DFT results

With r2SCAN+rVV10, we obtain for C5H13N3O5 in P2_1, No. 4 an elastic constant (C11) of 30.6 GPa, an elastic constant (C12) of 15.8 GPa, an elastic constant (C13) of 11.0 GPa, an elastic constant (C22) of 32.9 GPa, an elastic constant (C23) of 19.9 GPa and an elastic constant (C33) of 36.5 GPa.
Calculations on Br8 Cd1 Fe2 in C2/m, No. 12 with r2SCAN+U+rVV10 yield an elastic constant (C44) of 4.5 GPa, an elastic constant (C55) of 6.7 GPa, an elastic constant (C66) of 6.0 GPa, an elastic constant (C15) of -2.2 GPa, an elastic constant (C25) of 0.1 GPa and an elastic constant (C35) of 0.5 GPa.
Calculations on Sb6O5F8 in P1 with r2SCAN+rVV10 yield an elastic constant (C24) of -3.0 GPa, an elastic constant (C25) of 0.2 GPa, an elastic constant (C26) of 1.5 GPa, an elastic constant (C34) of 1.2 GPa, an elastic constant (C35) of -2.4 GPa and an elastic constant (C36) of -2.4 GPa.
With r2SCAN+rVV10, we obtain for BeTe in R-3m an elastic constant (C11) of 110 GPa, an elastic constant (C12) of 24.5 GPa, an elastic constant (C13) of 5.8 GPa, an elastic constant (C33) of 28.5 GPa, an elastic constant (C44) of 6.5 GPa and an elastic constant (C14) of -2.7 GPa.